First-principles data

r²SCAN+rVV10 predicts that C₁₂H₈Cl₄N₂ (C2/c) has an electron effective mass of 7.20 m_e.